DFT results

Crystal, Space group, Functional, Result
Mn3CdO6, Cmmm, PBE+U, heat of formation -1.76 eV/atom
HgPbI₄, #166, PBE+rVV10L, average volume per atom 40.0 Å³ per atom
Zr₂HfO₆, #164, PBEsol, heat of formation -3.51 eV/atom
VPbNAs, #156, LDA, net spin moment 0.24 μB per atom